DFT results

HSE06 hybrid DFT predicts that cubic MgZrIrIn (F-43m) (-1.5% uniaxial strain along [110]) has a calculated band-gap energy of 1.06 eV.

WC predicts that Ti2N (P-31m) has a calculated band-gap energy of 0.00 eV.

HSE06 hybrid DFT predicts that ZnMoN2 (P63/mmc) (+1.5% biaxial strain in the (10-10) plane) has a calculated band-gap energy of 0.79 eV.

TASK predicts that tetragonal Ag4TiTe4 (I-42m) has a calculated band-gap energy of 1.37 eV.

HSE06 hybrid DFT predicts that monoclinic Zn3CdO2S2 (C2) (+1% biaxial strain in the (001) plane) has a calculated band-gap energy of 2.10 eV.

DFT-LDA predicts that tetragonal Mg3PtZn2 (P4/mmm) (on the lattice of Mg3PtAu2) has a calculated band-gap energy of 0.00 eV.

CAM-B3LYP+SOC gives rhombohedral Na2TiTeO6 (R-3) a calculated band-gap energy of 6.93 eV.

HSE06 hybrid DFT gives tetragonal MgLa2SiO6 (I4/m) (+1.2% biaxial strain in the (001) plane) a calculated band-gap energy of 5.09 eV.

HSE06 hybrid DFT predicts that monoclinic Cu2HgIn2Se5 (Cm) has a calculated band-gap energy of 0.41 eV.

HSE06 hybrid DFT predicts that CaGeO3 perovskite (Pnma) (-0.75% biaxial strain in the (100) plane) has a calculated band-gap energy of 4.04 eV.

MS1 gives MgZr3 (Pmm2) a calculated band-gap energy of 0.00 eV.

TASK gives orthorhombic CaO2 (Immm) (-1.5% biaxial strain in the (100) plane) a calculated band-gap energy of 3.22 eV.